alpha-quartz silicon(IV) oxide, K–C complex (K$_{\mathrm{i}}$–C$_{\mathrm{O}}$), charge 0, spin 1/2, about C1 symmetry, nucleus: O with 2 Si at 1.61 Å, 2.74 Å from the atom with the most spin by DFT-HSE06 -> ¹⁷O A-tensor eigenvalue of smallest magnitude -4.07 MHz, ¹⁷O HFC principal value A$_{ii}$ (second largest in magnitude) -4.35 MHz, ¹⁷O principal hyperfine coupling constant (largest in magnitude) -8.80 MHz, core-polarisation term of the isotropic ¹⁷O HFCC 0.88 MHz
second transition state in the aqueous oxidation of the Ge-Ge bond of Ge(GeH3)2(OH)-GeH3 (a cluster model of germanium) by H2O2 with F⁻, 3 further explicit waters, etchant at 1 mol/L, its parts already together, multistep oxidation; at this point: Ge-O forms, Ge-Ge breaks, O-O breaks and H transfer by ωB97M-V/SMD//B3LYP-D4 -> Wiberg bond index of the Ge–Ge bond to the leaving group 0.65, IAO charge on the central Ge atom 0.66 e, IAO-derived partial atomic charge on the Ge being displaced 0.16 e
surface-chlorinated monoclinic HfO$_{2}$($\bar{1}$11) (Cl coverage: 9.2 atoms/nm²), reaction Hf(CH3COO)* + Cl* + CH3COOH(g) → Hf(CH3COO)2* + HCl(g) at a top Hf atom (originally bonded to 4 O and 3 Cl), periodic surface cell, 1.31 nm² in area by r2SCAN+rVV10 (remark: not checked against measurements; includes the strain of a crowded layer; may include a rearrangement of the surface) -> ligand-uptake reaction energy -0.68 eV
ordered Hf$_{0.5}$Zr$_{0.5}$O$_{2}$ (No. 7), W–Al complex (W$_{\mathrm{Hf}}$–Al$_{\mathrm{Hf}}$), polar orthorhombic phase, Hf and Zr in alternate (001) planes, charge -2, spin 3/2, about C1 symmetry, nucleus: Zr with 7 O at 2.05 to 2.29 Å, 3.42 Å from the atom with the most spin by DD-PBE0 on HSE06 geometries (remark: hardly checked against measurements for such a metal; the isotropic part lacks core polarization) -> ⁹¹Zr dipolar hyperfine term T (A∥ = a$_{iso}$ + 2T) -0.31 MHz
NH$_{2}$/NH-terminated β-Si$_{3}$N$_{4}$(0001) (6.0 NH$_{2}$ nm⁻², 6.0 NH nm⁻²), band of the bend of NH bonded to two Si (2 modes per cell) at the reacting site before the step Mo(CO)6 → Mo(CO)5* + CO, computational cell 1.5 nm² in area by rev-vdW-DF2 (remark: not checked against measurements) -> infrared intensity per cell for polarization perpendicular to the surface 23 km/mol
hydroxylated α-Al$_{2}$O$_{3}$(0001) (15.3 bridging OH/nm²), ordered monolayer of the aminosilane C16H34F3NSi (O-H* + R-SiMe2(NMe2) → O-SiMe2R* + HNMe2, R = 12,12,12-trifluorododecyl), 2-molecule cell, 2.56 molecules/nm² by rev-vdW-DF2 (remark: this kind of calculation missed its lab check) -> monolayer thickness (top atom of the uncoated surface to top atom of the molecules, excluding H) 11.7 Å
hexagonal germanium(IV) oxide, H–N complex (H$_{\mathrm{i}}$–N$_{\mathrm{O}}$), charge 0, C1 symmetry, local vibrational mode: the 2nd highest of 3, a bend or wag of H across its bond to N by DFT-r2SCAN -> harmonic wavenumber 1221 cm-1, harmonic frequency ω with nitrogen-15 substituted for the defect's nitrogen-14 atom 1215 cm-1
amorphous Ga-Zn-O with Ga:Zn = 1:5, O atom (bonded to 2 Ga and 2 Zn at 1.84 to 2.48 Å), quenched, defect-free, sample ID 3 by HSE06 on r2SCAN geometries (remark: such values missed their lab check; a learned potential made the glass; the sign means little, as η is near 1) -> ¹⁷O QCC (C_Q) 4.17 MHz